First-principles data

Calculations on V2Mo3O12 [C2/c, No. 15] with r2SCAN+U yield a largest site-resolved magnetic moment of 1.45 Bohr magnetons, a μ_0M_s of 0.00 T and an energy of the lowest non-ferromagnetic order relative to the ferromagnetic state of -3 meV per magnetic atom.